Formula; Symmetry; System; lab value; Theory; Ionization energy [eV]
anatase-type O2Zr; I41/amd, tetragonal; (110) face, thickness t = 4.2 Å; -; DFT-PBE; 5.33
wurtzite AlP; P63mc, hexagonal; (11-20) face, thickness t = 15.5 Å; -; DFT-HSE06; 6.18
AlGa2P3; I-4m2, tetragonal; (100) face, thickness t = 7.7 Å; -; DFT-PBEsol; 5.50
BiSbSe2Te; R-3m, rhombohedral; nanosheet, layer count 3; -; HSE06@PBE; 5.36
CdSSeZn; P3m1, trigonal; (11-20) face, thickness t = 6.2 Å; -; PBEsol+D3(BJ); 6.02
wurtzite GaSb; P63mc; (10-10) surface, 15.2 Å film; GaSb (F-43m): ionisation energy = 4.91 eV; DFT-PBE; 4.47
AlLiO2; P41212, tetragonal; (001) face, thickness t = 6.3 Å; -; HSE06@PBE; 7.67
GeSe4Sn; -; nanosheet; -; HSEsol; 6.40